{"compound": "monoclinic HfO2", "space_group": "P21/c", "system": "Zr on Hf's site next to Zr on Hf's site, charge 0", "method": "r2SCAN meta-GGA", "remark": "such values missed their lab check, which had only other elements", "initial-state Hf 4f binding-energy shift from the perfect crystal (mean over 2 atoms 5.0 Å from the defect's centre) [eV]": -0.01}
{"compound": "GaInZnO4", "space_group": "R3m", "system": "substitutional lanthanum on the zinc site (LaZn), ordered model, q = +1, n_def = 1×10²⁰ cm⁻³, without phonon-carrier scattering", "method": "r2SCAN + T-matrix and Boltzmann transport", "remark": "this method missed its lab check on dopants that give free carriers; the defect's scattering is probably a little low; the real, disordered material conducts heat much less well", "mean phonon-defect scattering rate from the force-constant change alone (0.5 THz) [ns⁻¹]": 0.42, "mean phonon-defect scattering rate from the force-constant change alone (1 THz) [ns⁻¹]": 9.2, "mean phonon-defect scattering rate from the force-constant change alone (1.5 THz) [ns⁻¹]": 110, "mean phonon-defect scattering rate from the force-constant change alone (2 THz) [ns⁻¹]": 170}
{"compound": "polar orthorhombic (Pca21) ZrO2 with Sn on 6.25% of the cation sites", "system": "(111) film at 0% biaxial strain, one quasi-random Zr30Sn2O64 cell, uniform polarization reversal with oxygen crossing the cation planes, through Pbcm", "method": "DFT (PBEsol)", "remark": "not checked against measurements", "switching barrier [meV per formula unit]": 138.3, "energy of the reversed state relative to the start, with the dopants left in place [meV per formula unit]": 0.2, "spontaneous polarization (half the charge switched along c) [μC/cm²]": 68.3}
{"compound": "pristine Mo(110) slab", "system": "gain peak (mostly the symmetric C-H stretch of CH3 bonded to C) in the infrared difference spectrum (after less before, reacting groups only, field normal to the surface, 20 cm-1 line width) of the step Ru(dmbd)(CO)3 → Ru(dmbd)(CO)2* + CO* (dmbd = 2,3-dimethylbutadiene), slab model with a cell area of 1.1 nm²", "method": "r2SCAN+rVV10", "remark": "such values missed their lab check in r2SCAN+rVV10; the product may have lower forms", "harmonic wavenumber [cm-1]": 3015}
{"compound": "reaction Al(iPr-amd)Cl* → Al(iPr-amd)* + Cl* on Al/Cu-terminated η2-CuAl(001) (axes b < c < a)", "system": "iPr-amd: N,N'-diisopropylacetamidinate", "method": "harmonic transition-state theory on optB88-vdW//rev-vdW-DF2", "remark": "the same calculation in rev-vdW-DF2 missed its lab check on barriers", "log10 of the forward rate constant in s⁻¹ (200 °C)": 3.2, "log10 of the forward rate constant in s⁻¹ (300 °C)": 5.2, "log10 of the forward rate constant in s⁻¹ (400 °C)": 6.7, "log10 of the backward rate constant in s⁻¹ (300 °C, per site at unit coverages)": 9.9}
{"compound": "gaseous Ru(CH3CH2O)(C2H5)(CO)2", "method": "ωB97X-D3(BJ)", "dipole moment [D]": 1.35}
{"compound": "CdF2(111)", "system": "reaction Cd* + 2 F* + Sn(acac)2(g) → Cd vacancy + CdF(acac)(g) + SnF(acac)(g) at a top Cd atom (originally bonded to 7 F), 1.50 nm² cell", "method": "HSE06-D3(BJ)//r2SCAN+rVV10", "remark": "r2SCAN+rVV10 missed its lab check on which materials etch", "overall reaction energy per atom removed [eV]": 3.60}
{"compound": "GaN", "system": "lithium-fluorine pair (Li_Ga–F_i), N↑ − N↓ equivalent to 0 μB at q = -1 and 1 μB at q = -2", "method": "HSE06 hybrid DFT", "mass-weighted displacement ΔQ between the charge states (-1/-2) [amu^½ Å]": 5.93, "largest displacement of an atom between the charge states (-1/-2) [Å]": 1.22}
{"compound": "α-cristobalite SiO2(101) with 4.9 single silanols per nm²", "system": "band of the O-H stretch of OH bonded to Hf and Si (one mode per cell) at the reacting site after the step O-H* + HfCp(NMe2)3 → O-Hf(NMe2)3* + CpH, 1.6 nm² cell", "method": "r2SCAN+rVV10", "remark": "such values missed their lab check in r2SCAN+rVV10; the product may have lower forms", "harmonic wavenumber [cm-1]": 3711, "anharmonic wavenumber (Morse estimate) [cm-1]": 3519, "harmonic wavenumber with D in place of H [cm-1]": 2702}
{"compound": "vacuum-separated Hf0.5Zr0.5O2 (211) slab containing 5 cation planes and constructed from the antipolar orthorhombic structure (space group Pbca)", "system": "indexing basis (a, b, c) = (10.0, 5.2, 5.1) Å, interleaved Hf and Zr planes, ε∥ = +3% (biaxial), both faces bare", "method": "r2SCAN+rVV10", "remark": "not checked against measurements; it may have no barrier to the lower form; only metastable; the k-mesh can miss a band edge", "electron affinity (from the bulk band edge, face with the higher vacuum level) [eV]": 2.63, "electron affinity (from the bulk band edge, face with the lower vacuum level) [eV]": 2.54}
{"compound": "monoclinic Ga2O3", "system": "zirconium-hydrogen pair (Zr_Ga–H_i), charge 0, at a 6-fold site of Ga, Cs symmetry, local vibrational mode: the highest of 3", "method": "HSE06 at r2SCAN's lattice", "harmonic wavenumber (80-site cell, one k-point) [cm-1]": 1511}
{"compound": "a-GaZnO (Ga:Zn = 1:5)", "system": "O atom (of a hydroxyl; neighbours Zn at 1.99 Å (which has 4 O), Zn at 2.00 Å (5 O), Zn at 2.07 Å (5 O); H at 1.008 Å; 1.01 Å from the defect) at interstitial H (charge +1; as a hydroxyl; nearest metals Zn at 2.4 Å, Zn at 2.5 Å, Zn at 2.5 Å, Zn at 2.6 Å and Zn at 2.8 Å), 1 eV broadening applied, energy calibrant: measured ZnO peak", "method": "r2SCAN with half a core hole", "remark": "not checked against measurements; a learned potential made the glass; includes a lasting rearrangement of the glass", "peak cross-section of the O K-edge absorption (1st of 3 peaks) [Mb]": 0.88, "peak cross-section of the O K-edge absorption (2nd of 3 peaks) [Mb]": 0.98, "peak cross-section of the O K-edge absorption (3rd of 3 peaks) [Mb]": 1.12}